Calculated properties

Task: estimate the HSE06 result for InGa3Sb2As2 (R3m) (at 8 GPa).
Answer: computed energy gap 0.56 eV